r2SCAN+rVV10 shifted to the HSE06 gap predicts that C10H16O2 [P21, No. 4] has a direct optical absorption onset E_onset at 1 μm⁻¹ of 6.20 eV, a computed blueshift of the absorption onset from the bandgap of 0.01 eV, a direct optical absorption onset E_onset at 10 μm⁻¹ of 6.26 eV, an α_direct at λ = 589 nm of 0.00 per μm and an ideal PCE at 0.5 μm absorber thickness (direct transitions only) of 0.0 %. r2SCAN+rVV10 gives Mg(XeF2)2(AsF6)2 [Pbam] an electron effective mass of 5.00 m₀.